Calculated properties

r2SCAN meta-GGA predicts that the (11-22) surface plane of hexagonal YZrRe4 in P63mc has a surface energy of 2.73 J/m². r2SCAN meta-GGA predicts that LuSc3O6 in R3 has a formation energy from the elements of -3.81 eV/atom. r2SCAN meta-GGA gives monoclinic PbCdTeO6 in C2 a computed bandgap of 0.45 eV. BEEF-vdW predicts that monoclinic CrMnSi2 in P21 has a ρ of 5.66 g/cm³, an E_compound − E_competing phases of 38 meV/atom and a density of states at the Fermi level of 0.66 per eV per atom. r2SCAN meta-GGA gives monoclinic CsMg4B3N6 in C2/m (remark: with most of the surface rearranged) an elongation ratio of the Wulff shape of 1.42, a Wulff shape flatness of 1.39, a relative area of the most exposed facet family in the Wulff construction of 32 %, a mean surface energy of the equilibrium morphology of 0.58 J/m², a formation energy at a particle size of 5 nm of -0.912 eV/atom and an equilibrium morphology sphericity of 0.89. r2SCAN meta-GGA gives the (112) surface plane of tetragonal Ti2CuAuSi2 in P-4m2 a surface energy of 1.63 J/m². r2SCAN meta-GGA predicts that monoclinic ordered Hg0.5Cd1.5Nb2O7 in C2 has a ρ of 6.61 g/cm³, an E_compound − E_competing phases of 17 meV/atom and a cohesive energy (E_coh) of 5.42 eV/atom. r2SCAN meta-GGA gives tetragonal Ta2V4O15 in P4/n a B0 of 46 GPa. r²SCAN+rVV10 gives monoclinic Sc3Ge6SbTe12 in C2/m a mean atomic volume of 29.1 A^3/atom. r2SCAN meta-GGA gives ReAl2 in Immm (no spin) a B0 of 191 GPa. r2SCAN meta-GGA gives orthorhombic ScMnP in Cmcm a ρ of 4.42 g/cm³, an E_compound − E_competing phases of 50 meV/atom, a cohesive energy (E_coh) of 4.63 eV/atom and a density of states at the Fermi level of 0.48 per eV per atom. r2SCAN meta-GGA predicts that interstitial hydrogen in rhombohedral Sc6Ti20WC26 in R-3m has a binding energy Eb of one inserted H atom of 1.23 eV, a lattice volume expansion due to a single hydrogen interstitial of -0.1 Å3 and a total magnetic moment of the cell with one extra H atom relative to the pristine cell of 0.00 Bohr magnetons.